Calculations on monoclinic Bi2O3(010)/hexagonal MoTe2(0001) with r2SCAN+rVV10 yield a work of interfacial separation of 0.261 J/m2, a shortest interatomic distance across the interface of 3.29 Å and an interfacial dipole of -0.0998 eV.

Calculations on orthorhombic WP2(010)/cubic GaSb(100) with r2SCAN+rVV10 with HSE06 band edges (remark: this method failed a lab check: a barrier's change between two metals on one substrate) yield an electron Schottky barrier of 0.609 eV and a hole Schottky barrier of 0.00496 eV.

Calculations on Fm-3m Pb(110) on Cmc21 Ag2GeS3(100) with r2SCAN+rVV10 with HSE06 band edges (remark: this method failed a lab check: a barrier's change between two metals on one substrate) yield an electron Schottky barrier of 0.188 eV and a hole Schottky barrier of 1.43 eV.

With r2SCAN+rVV10 with HSE06 band edges, we obtain for F-43m GaP(100) on I4/mmm Sr2TiO4(001) a valence band step from Sr2TiO4 to GaP of 2.48 eV and a conduction band step from Sr2TiO4 to GaP of 1.16 eV.

With r2SCAN+rVV10, we obtain for I41/amd MoB(001) on P-3m1 SrZn2As2(0001) a shortest interatomic distance across the interface of 2.13 Å and an interfacial dipole of 0.923 eV.

With r2SCAN+rVV10 with HSE06 band edges, we obtain for the α-CaF2(110)/cubic ZnTe(110) heterointerface a valence band step from ZnTe to CaF2 of -4.38 eV and a conduction band step from ZnTe to CaF2 of 3.08 eV.

Calculations on orthorhombic HfSi(110)/hexagonal MoTe2(0001) with r2SCAN+rVV10 yield a shortest interatomic distance across the interface of 2.88 Å and an interfacial dipole of -0.399 eV.

With r²SCAN, we obtain for C54 TiSi2 [Fddd] a G of 122 GPa and a Young's modulus of 288 GPa. Experimentally, it has a shear modulus of 115 GPa and a Young's modulus of 260 GPa.

Calculations on a bilayer with MoTeS on top of GaSe with HSE06 with r2SCAN's spin-orbit shift yield a computed bandgap of GaSe of 2.98 eV and a computed bandgap of MoTeS of 1.49 eV.

Calculations on the α-SrTa2O6(101)/rhombohedral Ba3Nb2O8(01-12) heterointerface with r2SCAN+rVV10 with HSE06 band edges yield a valence band step from Ba3Nb2O8 to SrTa2O6 of 0.297 eV and a conduction band step from Ba3Nb2O8 to SrTa2O6 of -1.09 eV.

Calculations on the B3 BeTe(100)/NaCl-type NdN(100) heterointerface, lattice match 2 with r2SCAN+rVV10 with HSE06 band edges (remark: 4f levels left out) yield a valence band step from NdN to BeTe of 0.535 eV and a conduction band step from NdN to BeTe of 2.42 eV.

Calculations on Im-3m Na(100) on Im-3 IrAs3(100) with r2SCAN+rVV10 (remark: this method failed a lab check: work of separation) yield a work of interfacial separation of 1.67 J/m2.

With r²SCAN, we obtain for TaGe2 on GaSb(110) an interface energy E_int of 1.11 J/m2.

Calculations on cubic Fe(110)/tetragonal AlGaAs2(112) [zincblende (110)], lattice match 2 with r2SCAN+rVV10 yield a shortest interatomic distance across the interface of 2.41 Å and an interfacial dipole of 0.599 eV.

With r2SCAN+rVV10, we obtain for cubic TlBr(100)/kesterite-type Cu2ZnSnS4(100) a work of interfacial separation of 0.365 J/m2, a shortest interatomic distance across the interface of 2.46 Å and an interfacial dipole of -1.24 eV.

Calculations on hexagonal AlB2(10-11)/rhombohedral KLaO2(10-14) with r2SCAN+rVV10 (remark: this method failed a lab check: work of separation) yield a work of interfacial separation of 1.01 J/m2.

Calculations on an a-Hf0.7Si0.3O1.71N0.19 gate dielectric on 4H-SiC with r2SCAN with hybrid band edges (remark: a learned potential made the glass; this method failed a lab check: barrier for electrons) yield a CBO (barrier for electrons) of 1.22 eV.

With HSE06 + spin-orbit coupling, we obtain for the AlSb–Al0.1875In0.8125As heterointerface, strained to InAs0.625P0.375 (001) a conduction band step from AlSb to Al0.1875In0.8125As of -1.01 eV, a valence band step from Al0.1875In0.8125As to AlSb of 0.425 eV, a computed bandgap of AlSb of 1.30 eV and a computed bandgap of Al0.1875In0.8125As of 0.711 eV.

Calculations on P4/nmm LiOH(001) on Pnma Sr2Ge(100) with r2SCAN+rVV10 yield a work of interfacial separation of 0.712 J/m2, a shortest interatomic distance across the interface of 2.50 Å and an interfacial dipole of -1.71 eV.

Calculations on Fm-3m TiN(100) on P4/ncc Sr3SiO5(101) with r2SCAN+rVV10 with HSE06 band edges (remark: this method failed a lab check: a barrier's change between two metals on one substrate) yield an electron Schottky barrier of 1.58 eV and a hole Schottky barrier of 4.03 eV.

Calculations on CdBaAsF [P4/nmm] with r2SCAN+rVV10 yield a formation energy per atom of -2.12 eV atom⁻¹.

With r2SCAN+rVV10, we obtain for γ-Mg2GeO4(111)/orthorhombic TiP2S6(100) a work of interfacial separation of 0.921 J/m2, a shortest interatomic distance across the interface of 1.59 Å and an interfacial dipole of 0.728 eV.

With r²SCAN, we obtain for a Na contact to InGaP2(110) an interface energy E_int of -0.539 J/m2.

Calculations on cubic CuI(110)/SnSe(100) [Pnma], lattice match 2 with r2SCAN+rVV10 yield a work of interfacial separation of 0.226 J/m2, a shortest interatomic distance across the interface of 2.36 Å and an interfacial dipole of 0.479 eV.

Calculations on orthorhombic NiGe(001)/scheelite-type CaWO4(001) with r2SCAN+rVV10 yield a shortest interatomic distance across the interface of 2.14 Å and an interfacial dipole of 0.791 eV.

With HSE06 + spin-orbit coupling, we obtain for the GaSb–Al0.4375In0.5625Sb heterointerface, strained to InAs0.5Sb0.5 (001) a conduction band step from GaSb to Al0.4375In0.5625Sb of 0.473 eV, a valence band step from Al0.4375In0.5625Sb to GaSb of 0.291 eV, a computed bandgap of GaSb of 0.142 eV and a computed bandgap of Al0.4375In0.5625Sb of 0.906 eV.

With r2SCAN+rVV10, we obtain for orthorhombic LaAsTe(100)/tetragonal CuInS2(110) a work of interfacial separation of 1.07 J/m2, a shortest interatomic distance across the interface of 2.61 Å and an interfacial dipole of -2.62 eV.

Calculations on monoclinic Nb6C5(110)/tetragonal TiAl(001) with r2SCAN+rVV10 yield a work of interfacial separation of 4.83 J/m2, a shortest interatomic distance across the interface of 2.04 Å and a contact potential difference V_CPD of -1.06 eV.

Calculations on the trigonal CaSb2O6(10-12)/trigonal BaSb2O6(10-12) heterointerface with r2SCAN+rVV10 with HSE06 band edges yield a valence band step from BaSb2O6 to CaSb2O6 of 0.149 eV and a conduction band step from BaSb2O6 to CaSb2O6 of 0.0877 eV.

With r2SCAN+rVV10, we obtain for CdI2 on HfNCl a binding energy per unit area of 10.8 meV/Å^2, an interfacial distance of 3.59 Å and an interfacial dipole of 0.0371 eV.

Calculations on PbTa/a-Al2O3 with r²SCAN (remark: a learned potential made the glass; this method failed a lab check: effective work function on HfO₂) yield an effective work function of 4.32 eV.

With r2SCAN+rVV10 with HSE06 band edges, we obtain for the cubic Ge(100)/half-Heusler TmNiSb(100) heterointerface (remark: 4f levels left out) a valence band step from TmNiSb to Ge of 0.161 eV and a conduction band step from TmNiSb to Ge of 0.449 eV.